When paraelectric antimony sulfoiodide is calculated with r²SCAN+D3(BJ), the formation energy per atom is -0.5 eV/atom. Experiment gives SbSI (phase not stated) a formation enthalpy of -0.367 eV/atom (vapour pressure measurement).
When fluorite-type SrCl2 (Fm-3m) is calculated with PET-MAD-S 1.6 (machine-learned potential), the formation energy per atom is -2.9 eV/atom. In the lab, it shows a formation enthalpy of -828 kJ/mol (standard enthalpy, from Born-Haber cycle data).
We ran DFT (PBE) on TiGaAl$_{2}$As$_{4}$ (titanium gallium aluminum arsenide) (#115) and found that its formation energy per atom is -0.4 eV/atom.
We ran DFT (PBE) on S1 Se1 Zn2 (#115) and found that its formation energy per atom is -0.7 eV/atom.
When HfZrTi$_{2}$N$_{4}$ (hafnium zirconium titanium nitride) (#8) (superlattice period 1 + 1) is calculated with r2SCAN meta-GGA, the formation energy per atom is -2.0 eV/atom.
When ZrTiSe$_{4}$ (zirconium titanium selenide) (#164) is calculated with DFT-LDA, the formation energy per atom is -1.3 eV/atom.
When Al2 As3 Ga2 Sb1 (#156) (superlattice period 2 + 2) is calculated with MS2 (remark: doubtful: it includes the strain energy of another functional's geometry), the formation energy per atom is -0.4 eV/atom.
When CuAu-type silver indium sulfide is calculated with MACE-MPA-0+D3(BJ) (machine-learned potential), the formation energy per atom is -0.5 eV/atom.
When S1 Te1 Zn2 (#8) is calculated with BLYP (remark: doubtful: it includes the strain energy of another functional's geometry), the formation energy per atom is -0.6 eV/atom.
When ScVGe$_{2}$ (scandium vanadium germanide) (#31) is calculated with WC, the formation energy per atom is -0.5 eV/atom.
We ran r2SCAN meta-GGA on the Co-Rh compound CoRh (#123) (superlattice period 1 + 1) (remark: doubtful: it includes the strain energy of another functional's geometry) and found that its formation energy per atom is 0.0 eV/atom.
When Mn$_{3}$Fe$_{3}$Ge$_{2}$ (manganese iron germanide) (#187) is calculated with DFT (PBE) (remark: doubtful: it includes the strain energy of another functional's geometry), the formation energy per atom is 0.0 eV/atom.